First-principles data

Al₂NP (#115), -1.6% [100] uniaxial strain / PBEsol (remark: doubtful: the average over energy may be far from the value at the Fermi level itself, and can even change the other way) / density of states within about 0.2 eV of the Fermi energy 0.131 states/eV per atom
W₂IrNi (#25), +1.5% [100] uniaxial strain / PET-OMat-S (machine-learned potential) / strain energy per atom 3.901 meV atom⁻¹ / σ (uniaxial, tension positive) 5.619 GPa
NiBiIn₄ (#123) / BEEF-vdW (remark: without LO-TO splitting) / highest Γ-point phonon frequency 151 cm^-1
Zr₃Zn (#139) / r2SCAN / cell volume per atom 20.6 Å^3/atom
SrZn2Cl6 (C2/m) / r2SCAN+D4 / E_f -1.84 eV per atom
TlMgCuS₂ (#13), at p = 1.5 GPa / HSE06 / calculated smallest valence-to-conduction band gap at the same k-point 2.641 eV
W2C (Pnnm) / MACE-MPA-0 (machine-learned potential) / cell volume per atom 12.6 Å^3/atom
Y3As2Bi (P-3m1) / MACE-MPA-0 (machine-learned potential) (remark: without LO-TO splitting) / highest Γ-point phonon frequency 184 cm^-1
PtAg₂Cu₃ (#10) / optB86b-vdW / density of states within about 0.2 eV of the Fermi energy 0.319 states/eV per atom
CaAg₂ (#74), +3% biaxial strain in (010), no Poisson relaxation / MACE-MPA-0 (machine-learned potential) / min. optical phonon freq. at Γ (imag. as negative) 50.55 cm^-1
WVSi₂C₄ (#156) / r2SCAN / cell volume per atom 11.2 Å^3/atom
PtSnS2Te2 (P3m1) / LDA (remark: doubtful: it relaxed to a cell whose proportions differ from the given one's by over 8%) / density of states within about 0.2 eV of the Fermi energy 0.384 states/eV per atom
cobalt carbodiimide (CoCN₂) (#194) / PBEsol / min. optical phonon freq. at Γ (imag. as negative) 78.29 cm^-1
Rb₂TeS₂F₄ (#12) / r2SCAN / cell volume per atom 22.9 Å^3/atom
Mg₈SeSTe₆ (#6) / HSE06 / cell volume per atom 31.2 Å^3/atom
In₂Al₂PSb₃ (#25) / r2SCAN+SOC / calculated smallest valence-to-conduction band gap at the same k-point 0.634 eV
cubic perovskite potassium magnesium trifluoride, +1.12% shear, axes [001] and [110] / r2SCAN / average nearest-neighbor distance 2.148 Å / shortest Mg nearest-neighbour distance 1.985 Å / maximum first-shell Mg–neighbour separation r_max 1.985 Å
ScHfTi₂C₄ (#10) / PBEsol / min. optical phonon freq. at Γ (imag. as negative) 187.7 cm^-1 / λ_ep 0.249 / mean free path of electrons at room temperature 17.16 nm
Si₂GeSn (#156), biaxial ε_∥ = -3%, (101̄0) plane / PET-OMat-S (machine-learned potential) / cell volume per atom 23.7 Å^3/atom
Ti₂GeN (#194) / PET-OMat-S (machine-learned potential) / min. optical phonon freq. at Γ (imag. as negative) 101.2 cm^-1
Al₄NiZn₃ (#123) / BEEF-vdW / E_f -0.12 eV per atom
Ta2Si (P-3m1), -3% biaxial strain in the (10-10) plane, other dimensions held / r2SCAN / density of states within about 0.2 eV of the Fermi energy 0.360 states/eV per atom / average v_F 5.680 10⁵ m/s / strain energy per atom 43.38 meV atom⁻¹ / avg. in-plane stress (+ = tension) -14.17 GPa
In₄AsSb₃ (#25), +2% biaxial strain in (001), no Poisson relaxation / PET-OMat-S (machine-learned potential) / min. optical phonon freq. at Γ (imag. as negative) 37.46 cm^-1
Al3BN2P2 (P3m1) / r2SCAN / density of states within about 0.2 eV of the Fermi energy 0.035 states/eV per atom
Heusler ZrPd2Al (Fm-3m), +2% biaxial strain in the (001) plane / HSE06 (remark: without LO-TO splitting) / highest Γ-point phonon frequency 259 cm^-1
AlBP2 (P3m1) / LC-ωPBE / calculated smallest valence-to-conduction band gap at the same k-point 7.211 eV
Sc2Zr2Ag (I4/mmm) / PBEsol / density of states within about 0.2 eV of the Fermi energy 1.267 states/eV per atom / Hill-averaged shear modulus G_H 35.26 GPa / aggregate Young's modulus Y (VRH) 92.96 GPa / elastic stiffness c11 143.9 GPa / elastic stiffness c12 40.83 GPa / elastic stiffness c13 72.30 GPa
AlB₂N₃ (#36) / r2SCAN+D3(BJ) / cell volume per atom 7.2 Å^3/atom
K3VO4 (I-42m), -2% biaxial strain in the (001) plane / r2SCAN / relative change in the (001) interplanar spacing 2.853 %
gallium niobate (GaNbO₄) (#216), +0.75% [110] uniaxial strain / PBEsol (remark: without LO-TO splitting) / highest Γ-point phonon frequency 1011 cm^-1
Rb₂PdF₃Br (#38), in the K₂PdF₃Br lattice / HSE06 / calculated smallest valence-to-conduction band gap at the same k-point 2.762 eV
SiO2 (P21/c), -0.8% biaxial strain in the (001) plane / r2SCAN / min. optical phonon freq. at Γ (imag. as negative) 23.68 cm^-1 / average electronic part of the relative permittivity 2.203 / isotropically averaged refractive index n(λ → ∞) 1.484 [lab value: unstrained SiO2 (amorphous): electronic permittivity = 2.25; unstrained SiO2 (cristobalite): refractive index = 1.487 (at 589 nm)]